Computed values

At the PBEsol level, a NaSbSn(10-10) slab (P63mc) (7.5 Å thick film) shows a mean distance to the nearest neighbour of 2.990 Å, a distance between the film's outermost nuclei of 5.532 Å and a shortest distance between two atoms of 2.901 Å.
According to PBE, the (010) surface of HfTiSi2 (Pmc21) (5.1 Å film) has a mean distance to the nearest neighbour of 2.518 Å, a distance between the film's outermost nuclei of 4.282 Å and a shortest distance between two atoms of 2.395 Å.
At the LDA level, an ordered ZnS0.75Se0.25(11-20) slab (P3m1) (7.6 Å thick film) shows a mean distance to the nearest neighbour of 2.260 Å, a distance between the film's outermost nuclei of 6.353 Å and a shortest distance between two atoms of 2.214 Å.
At the PBEsol level, an Ag2CoSn(110) slab (F-43m) (6.7 Å thick film) shows a mean distance to the nearest neighbour of 2.687 Å, a distance between the film's outermost nuclei of 4.843 Å and a shortest distance between two atoms of 2.569 Å.
According to PBE, the (10-10) surface of TaW2 (P-3m1) (7.9 Å film) has a mean distance to the nearest neighbour of 2.617 Å, a distance between the film's outermost nuclei of 6.189 Å and a shortest distance between two atoms of 2.554 Å.
According to PBE+D3(BJ), an ultrathin sheet of SeTeV (P-3m1) (4-layer-thick film) has a mean distance to the nearest neighbour of 2.549 Å, a height between the outermost atoms of 22.57 Å and a mean spacing of the layers of 6.372 Å.
At the PBE level, an IrMoO5(010) slab (Amm2) (9.9 Å thick film) shows a mean distance to the nearest neighbour of 1.883 Å, a distance between the film's outermost nuclei of 8.772 Å and a shortest distance between two atoms of 1.770 Å.
At the PBE+D3(BJ) level, a sheet of W3S4Se2 (Cm) (3 layers) shows a mean distance to the nearest neighbour of 2.435 Å, a height between the outermost atoms of 15.66 Å and a mean spacing of the layers of 6.171 Å.
At the PBEsol level, a (111)-oriented surface of awaruite (FeNi3) (8.1 Å thick film) shows a mean distance to the nearest neighbour of 2.413 Å, a distance between the film's outermost nuclei of 5.974 Å and a shortest distance between two atoms of 2.391 Å.
According to PBE, a MnNV(110) slab (I41md) (5.6 Å thick film) has a mean distance to the nearest neighbour of 1.858 Å, a distance between the film's outermost nuclei of 4.328 Å and a shortest distance between two atoms of 1.788 Å.
According to PBEsol, an AsIn3P2(100) slab (I-4m2) (6.3 Å thick film) has a mean distance to the nearest neighbour of 2.552 Å, a distance between the film's outermost nuclei of 4.822 Å and a shortest distance between two atoms of 2.521 Å.
According to PBEsol, an ordered In0.5Al0.5P0.5Sb0.5(11-20) slab (R3m) (6.3 Å thick film) has a mean distance to the nearest neighbour of 2.501 Å, a distance between the film's outermost nuclei of 5.184 Å and a shortest distance between two atoms of 2.360 Å.
At the r²SCAN+rVV10 level, an ultrathin sheet of PS3Sn (R-3) (layer count 1) shows a mean distance to the nearest neighbour of 2.199 Å, a height between the outermost atoms of 3.333 Å and a lattice constant a of 6.574 Å.
At the PBEsol level, a (110)-oriented surface of AlSb (aluminum antimonide) (6.5 Å thick film) shows a mean distance to the nearest neighbour of 2.669 Å, a distance between the film's outermost nuclei of 4.897 Å and a shortest distance between two atoms of 2.662 Å.
At the r²SCAN+D3(BJ) level, an ultrathin sheet of rhombohedral antimony triiodide (layer count 1) shows a mean distance to the nearest neighbour of 3.033 Å, a height between the outermost atoms of 3.559 Å and a lattice constant a of 7.466 Å.
According to PBEsol, an ordered W0.5Mo0.5Si2(100) slab (C2/m) (11.7 Å thick film) has a mean distance to the nearest neighbour of 2.550 Å, a distance between the film's outermost nuclei of 10.24 Å and a shortest distance between two atoms of 2.512 Å.
At the r2SCAN level, a NaCl-type thorium monoantimonide(001) slab (18.9 Å thick film) shows a mean distance to the nearest neighbour of 3.138 Å, a distance between the film's outermost nuclei of 16.40 Å and a shortest distance between two atoms of 3.054 Å.
At the PBE level, the (10-10) surface of Zr2CN (R-3m) (3.8 Å film) shows a mean distance to the nearest neighbour of 2.140 Å, a distance between the film's outermost nuclei of 2.352 Å and a shortest distance between two atoms of 2.106 Å.
At the PBEsol level, a tetragonal tungsten disilicide(001) slab (I4/mmm) (7.8 Å thick film) shows a mean distance to the nearest neighbour of 2.552 Å, a distance between the film's outermost nuclei of 6.367 Å and a shortest distance between two atoms of 2.550 Å.
According to PBEsol, an ordered W0.5Mo0.5N(11-20) slab (P3m1) (4.4 Å thick film) has a mean distance to the nearest neighbour of 1.954 Å, a distance between the film's outermost nuclei of 3.163 Å and a shortest distance between two atoms of 1.909 Å.
At the PBE level, a CdSb2Sn(11-20) slab (R3m) (4.7 Å thick film) shows a mean distance to the nearest neighbour of 2.787 Å, a distance between the film's outermost nuclei of 3.372 Å and a shortest distance between two atoms of 2.775 Å.
At the PBEsol level, an orthorhombic PdSn(001) slab (9.4 Å thick film) shows a mean distance to the nearest neighbour of 2.657 Å, a distance between the film's outermost nuclei of 8.166 Å and a shortest distance between two atoms of 2.651 Å.
At the r2SCAN level, a MnPt(101) slab (P4/mmm) (8.9 Å thick film) (remark: not the ground state) shows a mean distance to the nearest neighbour of 2.657 Å, a distance between the film's outermost nuclei of 6.918 Å and a shortest distance between two atoms of 2.608 Å.
At the PBE level, a (0001) film of Ag (about 14 Å thick, with Ti for the outermost Ag) shows a mean distance to the nearest neighbour of 2.909 Å, a height between the outermost atoms of 11.95 Å and a distance from a replaced site to the nearest atom of the rest of the film of 2.894 Å.
According to PBE, a GaInPt(110) slab (F-43m) (8.8 Å thick film) has a mean distance to the nearest neighbour of 2.622 Å, a distance between the film's outermost nuclei of 7.163 Å and a shortest distance between two atoms of 2.543 Å.
According to r2SCAN, an O4RuTi(010) slab (Cmmm) (13.2 Å thick film) has a mean distance to the nearest neighbour of 1.909 Å, a distance between the film's outermost nuclei of 12.54 Å and a shortest distance between two atoms of 1.801 Å.
At the PBE+D3(BJ) level, an ultrathin sheet of ordered InSe0.5S0.5 (R3m) (layer count 1) shows a mean distance to the nearest neighbour of 2.599 Å, a height between the outermost atoms of 5.289 Å and a lattice constant a of 3.949 Å.
According to PBEsol, an InSn(010) slab (C2/m) (8.5 Å thick film) has a mean distance to the nearest neighbour of 3.216 Å, a distance between the film's outermost nuclei of 6.478 Å and a shortest distance between two atoms of 3.151 Å.
At the PBE level, an ordered Mg0.5Zn0.5O(001) slab (I41/amd) (4.3 Å thick film) shows a mean distance to the nearest neighbour of 2.126 Å, a distance between the film's outermost nuclei of 2.290 Å and a shortest distance between two atoms of 2.109 Å.
According to PBEsol, a C3Ta2V(010) slab (Immm) (8.7 Å thick film) has a mean distance to the nearest neighbour of 2.076 Å, a distance between the film's outermost nuclei of 6.663 Å and a shortest distance between two atoms of 1.961 Å.
According to r2SCAN, an ordered Mg0.2Cd0.4Zn0.4Te(11-20) slab (R3m) (8.9 Å thick film) has a mean distance to the nearest neighbour of 2.679 Å, a distance between the film's outermost nuclei of 7.541 Å and a shortest distance between two atoms of 2.587 Å.
At the PBE level, a CdPbSeTe(11-20) slab (R3m) (4.4 Å thick film) shows a mean distance to the nearest neighbour of 2.706 Å, a distance between the film's outermost nuclei of 2.776 Å and a shortest distance between two atoms of 2.602 Å.